First-principles data

beta-HfMo$_2$O$_8$ [C2/c, no. 15] by HSE06, with r²SCAN's spin-orbit correction -> calculated photodiode band gap 4.44 eV
MgO [Fm-3m] by HSE06, without spin-orbit coupling -> calculated photodiode band gap 6.54 eV
Ba$_2$Ag$_2$Se$_3$ [C2/m, no. 12], wavelength: 850, thickness: 1500, diameter: 30, bias: 3, gap: HSE06, bands: hse06 by HSE06, with r²SCAN's spin-orbit correction -> calculated photodiode band gap 1.79 eV
Bi$_2$GeO$_5$ [Cmc2$_1$, no. 36] by HSE06, with r²SCAN's spin-orbit correction -> calculated photodiode band gap 3.50 eV
MgCd$_3$Se$_4$ [P$\bar{4}$3m, no. 215] by HSE06, with r²SCAN's spin-orbit correction -> calculated photodiode band gap 1.92 eV
cubic SnO$_2$ [Pa$\bar{3}$, no. 205], wavelength: 248, thickness: 2000, diameter: 50, bias: 3, gap: HSE06, bands: semilocal, shift: 1.9 by HSE06, with r²SCAN's spin-orbit correction and a shift set by hand (remark: with an input set by hand) -> calculated photodiode band gap 4.56 eV
Mg2In2Se5 [P-3m1], wavelength: 670, thickness: 2000, diameter: 20, bias: 3, gap: HSE06, bands: semilocal, shift: 0.38 by HSE06, with r²SCAN's spin-orbit correction and a shift set by hand (remark: with an input set by hand) -> calculated photodiode band gap 1.70 eV
Sr$_2$Ga$_2$S$_5$ [Pbca, no. 61] by HSE06, with r²SCAN's spin-orbit correction -> calculated photodiode band gap 3.76 eV
La2MgSnO6 [P21/c] by HSE06, with r²SCAN's spin-orbit correction -> calculated photodiode band gap 5.78 eV
calcite-type GaBO$_3$ by HSE06, with r²SCAN's spin-orbit correction -> calculated photodiode band gap 6.25 eV
gamma-Mg$_2$GeO$_4$, wavelength: 193, thickness: 1200, diameter: 40, bias: 3, gap: HSE06, bands: semilocal, shift: 1 by HSE06, with r²SCAN's spin-orbit correction and a shift set by hand (remark: with an input set by hand) -> calculated photodiode band gap 6.21 eV
Na$_3$BiO$_4$ [P2/c, no. 13] by HSE06, with r²SCAN's spin-orbit correction -> calculated photodiode band gap 2.61 eV
wurtzite BP [P6$_3$mc, no. 186] by HSE06, without spin-orbit coupling -> calculated photodiode band gap 1.68 eV
BaAgBiSe$_3$ [P2$_1$/m, no. 11] by HSE06, with r²SCAN's spin-orbit correction -> calculated photodiode band gap 0.96 eV
KNa$_2$AuO$_2$ [Pnnm, no. 58] by HSE06, with r²SCAN's spin-orbit correction -> calculated photodiode band gap 3.47 eV
MgGaON [Pca2$_1$, no. 29] by HSE06, with r²SCAN's spin-orbit correction -> calculated photodiode band gap 3.43 eV
MgHfO$_3$ [R$\bar{3}$, no. 148], wavelength: 213, thickness: 1200, diameter: 40, bias: 3, gap: HSE06, bands: semilocal by HSE06, with r²SCAN's spin-orbit correction -> calculated photodiode band gap 6.75 eV
Th$_2$O(PO$_4$)$_2$ [Cmce, no. 64] by HSE06, with r²SCAN's spin-orbit correction -> calculated photodiode band gap 6.85 eV
ilmenite-type CaSnO$_3$ by HSE06, with r²SCAN's spin-orbit correction -> calculated photodiode band gap 4.80 eV
monoclinic SrBiO$_3$, wavelength: 580, thickness: 500, diameter: 5, bias: 0, gap: G0W0, bands: semilocal by G₀W₀@r²SCAN, with r²SCAN's spin-orbit correction -> calculated photodiode band gap 1.21 eV
Ge$_2$MoO$_5$ [P2$_1$/c, no. 14] by HSE06, with r²SCAN's spin-orbit correction -> calculated photodiode band gap 2.41 eV
Ba$_2$SrMoO$_6$ [P2$_1$/c, no. 14], wavelength: 248, thickness: 2000, diameter: 50, bias: 3, gap: HSE06, bands: hse06 by HSE06, with r²SCAN's spin-orbit correction -> calculated photodiode band gap 3.61 eV
grossite (CaAl$_4$O$_7$), wavelength: 193, thickness: 2000, diameter: 80, bias: 5, gap: HSE06, bands: semilocal, hole mobility: 1.5 by HSE06, without spin-orbit coupling (remark: with an input set by hand) -> calculated photodiode band gap 5.83 eV
HfSnO4 [Cmmm] by HSE06, with r²SCAN's spin-orbit correction -> calculated photodiode band gap 4.16 eV